DFT results

Within r²SCAN, the (112̄0) surface plane of ordered Sn₀.₂Ge₀.₈S₀.₂Se₀.₈ (space group R3m, rhombohedral) (thickness t = 3.9 Å) is found to have a surface formation energy of 0.20 J/m2.

Within PET-OMat-S (machine-learned potential), the (0001) surface plane of Cd₂EuSb₂ (space group P3̄m1, trigonal) (thickness t = 7.4 Å) is found to have a surface formation energy of 0.31 J/m2.